Calculated properties

At the LDA level, the chalcopyrite GeP₂Zn (110) surface (7.8-Å-thick slab) shows an electron affinity (EA) of 4.79 eV. Measurements on GeP2Zn (I-42d) find an electron affinity of 3.5 eV.

At the MACE-MPA-0 (machine-learned potential) level, Al₂GaInO₆ (space group #146) shows a ΔHf of -2.47 eV atom⁻¹.

According to MACE-MPA-0 (machine-learned potential), AgAl₂Ni (space group #166) has a ΔHf of -0.21 eV atom⁻¹.

According to PW91, Se substituting for Br in LiH2OBr (space group Cmcm) (1 in 8) has a net spin magnetization integrated over the cell of 1 μB and a maximum local spin moment of 0.693 μB.